Computed values

outward hydrogen transport at the (10-10)-oriented ruthenium surface, weakest-bound adatom at 10.1 H/nm² coverage (7 per cell), other adatoms staying on the surface, most stable site within 2.15 Å below the surface → most stable surface site, tunneling neglected
functional: RPBE + harmonic transition-state theory on rescaled rev-vdW-DF2 geometries and vibrations
remark: not checked against measurements
log10 of the rate constant in s⁻¹ (200 °C): 11.1
log10 of the rate constant in s⁻¹ (300 °C): 11.4
log10 of the rate constant in s⁻¹ (400 °C): 11.7